First-principles data

RuRh5Al6 in Immm by HISS → electronic density of states near the Fermi level (within about 0.4 eV) 0.109 states/eV per atom
monoclinic Y₆ZnTe₃S₂ in C2/m, Se at the S position, 1 in 6 by r²SCAN → electronic density of states near the Fermi level (within about 0.4 eV) 0.389 states/eV per atom
tetragonal Mn₄CoNi₁₅ in P4/mmm, Cu at the Mn position (site 1 of 2), 12.5% Cu by PBEsol → electronic density of states near the Fermi level (within about 0.4 eV) 1.164 states/eV per atom, spin polarisation near the Fermi level -12.71 %, total spin magnetic moment of the cell 41.21 Bohr magnetons, highest spin moment of any atom 3.126 Bohr magnetons
triclinic Sc₁₀FeRu in P1̄ by PBEsol → electronic density of states near the Fermi level (within about 0.4 eV) 1.187 states/eV per atom, G_Hill 35.26 GPa, isotropic Young's modulus in the Voigt–Reuss–Hill (VRH) scheme 89.92 GPa, highest Γ-point phonon frequency of the simulation cell 268.9 cm-1, mixing energy relative to Sc₅Fe and Sc₅Ru in the C2/m structure 2.343 meV per atom, ν_VRH 0.275
orthorhombic Ba₃Ag₈ in Immm by optPBE-vdW → electronic density of states near the Fermi level (within about 0.4 eV) 0.382 states/eV per atom
hexagonal MgPdGa in P6̄m2, neutral Ga-on-Pd antisite defect, 36-atom cell by r²SCAN → electronic density of states near the Fermi level (within about 0.4 eV) 0.312 states/eV per atom
Fe15Si in Pm-3m by TM → electronic density of states near the Fermi level (within about 0.4 eV) 0.890 states/eV per atom, spin polarisation near the Fermi level -0.20 %, highest spin moment of any atom 2.417 Bohr magnetons
Fe2PtPd in P2/m, Ni substituting for Pt, 1 in 8 by PBEsol → electronic density of states near the Fermi level (within about 0.4 eV) 0.754 states/eV per atom, spin polarisation near the Fermi level -42.06 %, total spin magnetic moment of the cell 51.88 Bohr magnetons, highest spin moment of any atom 2.914 Bohr magnetons
tetragonal BaAu₂SnSb in I4̄m2, neutral Sb-on-Sn antisite defect, 25-atom cell by optB88-vdW → electronic density of states near the Fermi level (within about 0.4 eV) 0.402 states/eV per atom
orthorhombic WPt₂ in Immm, Ir at the Pt position, 1 in 18 by HSE06 → electronic density of states near the Fermi level (within about 0.4 eV) 0.399 states/eV per atom
trigonal PdPtNiTe₆ in P312 by HSEsol → electronic density of states near the Fermi level (within about 0.4 eV) 0.349 states/eV per atom
monoclinic Mo₈P₅ in Pm, neutral Mo-site vacancy (site 5 of 8), 26-atom cell by r²SCAN → electronic density of states near the Fermi level (within about 0.4 eV) 0.560 states/eV per atom
orthorhombic Y₂Pd₄CuGa₃ in C222, Ni at the Pd position (site 2 of 3), 1 in 12 by r²SCAN → electronic density of states near the Fermi level (within about 0.4 eV) 0.500 states/eV per atom
trigonal Ta₂Mo₂CN in P3̄m1, O at the C position, 1 in 4 by revTPSS → electronic density of states near the Fermi level (within about 0.4 eV) 0.617 states/eV per atom
La3YPt8 in Cm by r²SCAN+SOC (remark: doubtful: the average over energy may be far from the value at the Fermi level itself, and can even change the other way) → electronic density of states near the Fermi level (within about 0.4 eV) 0.477 states/eV per atom
Ta2VCr in P4/mmm by PBEsol → electronic density of states near the Fermi level (within about 0.4 eV) 1.334 states/eV per atom, mixing energy relative to V₃Cr and Ta₃Cr in the P4/mmm structure 1.955 meV per atom